Calculated properties

compound	space group	system	method	remark	result
dissociation of adsorbed MoOF3 into adsorbed MoOF2 and F on O-precovered Mo(110) (10.7 O atoms per nm²)	-	in-plane cell area 1.12 nm²	RPBE//rev-vdW-DF2	this method puts whole depositions too far uphill; the layer rearranges into a higher form than its reference, and a lower one may exist; an adsorbed state may be short-lived; the layer has a lower arrangement that the search missed	ΔE_rxn (species adsorbed separately) -0.29 eV
otherwise unpassivated Ge(001)-(2×1)	-	reaction BH2* → BH* + H* (decomposition of an adsorbed fragment; the group's H moves to a surface Ge atom that is two bonds from its site, and its B atom bonds to a surface Sn atom that is bonded to its site) at the two atoms of one dimer (Ge-BH2 and Sn-H), A = 2.56 nm² per surface cell	rev-vdW-DF2//r²SCAN+rVV10	not checked against measurements; the surface rearranged as it relaxed	net energy change on reaction, ΔE 0.92 eV; reaction energy to the product at the most stable site found 0.20 eV
2nd TS of Si-O scission in SiO2 wet etching (etchant H3PO4, water solvent, cluster model Si(OSiH3)2F-OSiH3)	-	3 further explicit waters, etchant at 1 mol/L, associative path; at this point: H transfer	B3LYP-D4/C-PCM	-	Si–O(leaving group) distance 1.840 Å; imag. freq. (abs. value) 582 cm^-1
CH3CH2CH2CH(a) → CH3CH2CH2C(a) + H(a) on the Ir(211) facet	-	-	optB88-vdW//rev-vdW-DF2	not checked against measurements	ΔE_rxn (species adsorbed separately) -0.45 eV
O vacancy with 2 added Cl atoms near the amorphous SiO2/amorphous InGaZnO4 interface	-	depth in a-InGaZnO4 = 0.8 Å, relative to interface 1	DFT-r2SCAN	one site in one model; a lower structure may be missing; includes a wider rearrangement of the stack; not checked against measurements	energy required to remove 2 Cl as free atoms, with E_F at the mid-gap of amorphous InGaZnO4 3.35 eV; energy required to remove 2 Cl as free atoms, with E_F at the CBM of amorphous InGaZnO4 4.86 eV
S in place of one Ta atom 4.6 Å below the Ta(110) surface	-	-	rev-vdW-DF2	this method missed its lab check on pure metals	formation energy of substitutional S on the Ta site relative to H2S(g) − H2(g) and Ta(s) 0.00 eV
amorphous Si3N4 surface with 4.3 NH2 nm⁻² and 4.3 NH nm⁻²	-	reaction Mo(CO)6 → MoC6O6(NH2)* (in which the surface's Si-N bond parts, with what it took from the surface in brackets) at a full inhibitor layer of acetylacetone (enol) (bound by Hacac + NH2* → C5H7O2* + NH3; 3.4 per nm²), less one molecule per cell,, 1.16 nm² slab cell, gas phase at 10 Pa	transition-state theory on HSE06-D3(BJ)//r²SCAN+rVV10	not checked against measurements; an unconfirmed saddle; its edge-sharing tetrahedra may be unusually reactive; one patch of a glass that a learned potential made; the slab has a lower form; with estimated vibrations	log10 of the first-order rate constant for reaction of the adsorbed species, in s⁻¹, at 250 °C -4.3
gaseous Ni(CO)3(CNMe)	-	CNMe: methyl isocyanide	PBE0-D3(BJ)	-	dipole moment 5.53 D; HOMO energy, E_HOMO -6.82 eV; computed E_LUMO − E_HOMO 6.30 eV; zero-point energy (ZPE) 188.3 kJ mol⁻¹; standard molar entropy at 298 K 467 J/(mol K); harmonic IR peak position of the most intense band 2117 cm^-1
Ba3Rh4Ge16	I4/mmm	r2SCAN structure	PBEsol + Boltzmann transport with a constant relaxation time	the same calculation in r2SCAN missed its lab check on Hall coefficients for a constant mean free path	ordinary low-field Hall coefficient R_H for B ∥ a at 295 K (negative for electrons) -2.09 ×10⁻¹⁰ m³/C; weak-field ordinary Hall constant at 295 K for a c-axis field (positive if hole-like) 4.96 ×10⁻¹⁰ m³/C; 295 K ordinary Hall coeff. (low field, avg. over directions, − for electrons, + for holes) 0.264 ×10⁻¹⁰ m³/C
an isolated pair of neutral K and Lu atoms	-	lowest electronic state found	scalar-relativistic r²SCAN	-	energy of the next electron configuration found above the lowest at 0.3 Å separation 0.64 eV; energy of the next electron configuration found above the lowest at 0.35 Å separation 0.12 eV; energy of the next electron configuration found above the lowest at 0.4 Å separation 0.06 eV; energy of the next electron configuration found above the lowest at 0.45 Å separation 0.53 eV; energy of the next electron configuration found above the lowest at 0.5 Å separation 0.51 eV; energy of the next electron configuration found above the lowest at 0.6 Å separation 0.36 eV
HfSiO4	I41/amd, No. 141	Bi-for-Hf substitution (BiHf), global-minimum configuration found for each charge state	DD-r²SCAN	not checked against measurements	(0/-) acceptor level above the valence band 2.86 eV; pressure coefficient of ε(0/-1) − E_V 43 meV/GPa; rate of change with pressure of E_C − E_T for the (0/-1) level -19 meV/GPa
gaseous GeMe(OMe)3⁻	-	doublet, anion of: trimethoxy(methyl)germane	ωB97X-D3(BJ)	the ion is at best metastable	lowest Hirshfeld spin population on any one OMe ligand 0.03; highest Hirshfeld spin population among the individual methoxo ligands 0.19
cubic BAs	F-43m, No. 216	Li interstitial (Li(i)), q = +1	DFT-r2SCAN	-	distance between Li and its 4 nearest B neighbours 2.12 Å; radial force constant k_r between Li and each of its 4 nearest B neighbours 3.1 eV/Å²; distance between Li and its 6 nearest As neighbours 2.45 Å; radial force constant k_r between Li and each of its 6 nearest As neighbours 2.7 eV/Å²
the gas-phase dissociative ionization e⁻ + W(O)H → WO⁺ + H + 2 e⁻	-	-	ωB97M-V//ωB97X-D3(BJ)	not checked against measurements	thermochemical reaction threshold ΔE(0 K) 10.74 eV
bixbyite In2O3	Ia-3	Sb on In's site, on the 8a site with 6 O neighbours at a mean 2.18 Å, with the pure elements as reservoirs	r²SCAN with HSE06 band edges	not checked against measurements	ΔH_f (E_F = E_VBM + E_g/2) -1.33 eV; thermodynamically stable charge state at E_F = E_VBM + E_g/2 2 e
a-In–Ga–Zn–O with cation ratio In:Ga:Zn = 1:4:1	-	In atom (neighbours O at 2.09, 2.14, 2.15, 2.17, 2.21 and 2.27 Å; nearest metal Ga at 3.00 Å; 5.32 Å from the defect) at an O vacancy holding one H (charge 0; as H on metal; the missing O was bonded to 2 Ga and 1 Zn; nearest metals Ga at 1.8 Å, Ga at 2.0 Å, Zn at 2.1 Å, Ga at 2.9 Å and Ga at 3.6 Å)	DFT-r2SCAN	not checked against measurements; a learned potential made the glass; it may ionize in a larger cell; this method's Ga and In couplings were 30 to 70% too small in two measured radicals; the isotropic part lacks core polarization; this form is never the stable one in HSE06	isotropic hyperfine parameter a for In-115 146 MHz; ¹¹⁵In hyperfine coupling tensor principal component (smallest in magnitude) 145 MHz; ¹¹⁵In A-tensor principal value (middle by absolute value) 145 MHz; principal value of A(¹¹⁵In) with the largest magnitude 150 MHz
Si	Fd-3m	Ga on Si's site at the intrinsic stacking fault on (111), charge 0, with its carrier, as in a heavily doped crystal	r²SCAN (VASP)	-	gallium Bader net charge at the nearest site to the fault plane 0.1 e; d_min(Ga–Si) at the site closest to the fault plane 2.383 Å; off-site shift Δr(Ga) at the site closest to the fault 0.02 Å; net atomic charge of Ga from Bader analysis, far from the fault 0.1 e; smallest gallium–silicon separation well away from the fault 2.374 Å; off-site shift Δr(Ga) at a site remote from the fault 0.00 Å
reaction Ru(EtCp)2* → Ru(cyclo[C(CHCH3)CHCHCHCH])(EtCp)* + H* on Ru(0001) precovered with 7.5 O per nm²	-	in-plane cell area 1.59 nm²	harmonic transition-state theory on rev-vdW-DF2	this method missed its lab check on clean surfaces' barriers; the barrier may be too high, as the path starts above the reactants' lowest state; any barrier to entering the layer is left out; may be too fast, as any rise to the separated fragments isn't counted	log10(s_r) at 300 °C, with s_r the reactive sticking coefficient without blocking by the layer -0.7
two-atom system of uncharged Sc and Zr in free space	-	spin-polarized (unrestricted), lowest state found	scalar-relativistic r²SCAN	-	⟨S²⟩ value at R = 1.2 Å 3.76; ⟨S²⟩ value at R = 1.3 Å 3.76; ⟨S²⟩ value at R = 1.4 Å 3.77; ⟨S²⟩ value at R = 1.5 Å 0.76; ⟨S²⟩ value at R = 1.6 Å 0.76; ⟨S²⟩ value at R = 1.8 Å 0.77
reactant adduct in the vapor-phase ligand-exchange step AlH(CH3)2 + SiH2I2 → Al(CH3)2I + SiH3I	-	multiplicity: singlet	ωB97X-D3(BJ)	-	Si-H bond distance (bond that forms during the reaction) 2.57 Å; MBO of the Si–H bond that forms in the reaction 0.10
Cu native-oxide surrogate, Cu2O(100) with 5.6 bridging OH per square nanometer	-	3-hexyne adsorbed, A = 1.43 nm² per cell	r²SCAN+rVV10	not checked against measurements	adsorption energy for molecular (undissociated) adsorption, negative if favourable -0.80 eV
NiSi2	Fm-3m, No. 225	Y-for-Ni substitution (YNi)	DFT-PBEsol	not checked against measurements	lowest principal elastic dipole moment (positive sign: defect expands the lattice) 2.0 eV; intermediate eigenvalue of the elastic dipole tensor (positive for lattice expansion) 29.9 eV; highest principal component of the elastic dipole tensor, P_max (positive for expansion of the host) 29.9 eV
a-In–Ga–Zn–O with cation ratio In:Ga:Zn = 1:3:2	-	metal atom (of those within 4 Å) whose 1s level changes most at an O vacancy (charge +2)	r²SCAN ΔSCF	not checked against measurements; a learned potential made the glass; without the cell's charged background, about 0.2 eV higher per unit of positive charge; most sites include a lasting rearrangement of the glass	site-averaged Zn 2p CLS (9 Zn sites, site BE minus mean Zn BE in the defect-free film) 0.30 eV; Zn 2p CLS (min. of 9 Zn sites, site BE minus average Zn BE in the defect-free film) -0.57 eV; Zn 2p core-level binding energy shift relative to the Zn average in the defect-free film (maximum over 9 sites where the atom is Zn) 1.22 eV; mean Zn 2p core-level binding-energy shift over the 3 sites bonded to 3 O (relative to the Zn mean in the defect-free film) 0.83 eV; mean Zn 2p core-level binding-energy shift over the 4 sites bonded to 4 O (relative to the Zn mean in the defect-free film) -0.13 eV
CCHCHCO* dissociation into CHCHC* and CO* on Rh(111)	-	-	rev-vdW-DF2	-	length of the breaking C-C bond at the TS 1.80 Å; transition-state imaginary-mode wavenumber with immobile slab atoms, sign dropped 464 cm^-1; Bader charge on the adsorbate in the transition state (net) -0.50 e; change in forward activation energy on including zero-point energy -0.05 eV